| formula | symmetry | functional | average volume per atom [Å3/atom] |
|---|---|---|---|
| Ag2Na3 | P4/mmm | DFT-PBEsol | 24.0 |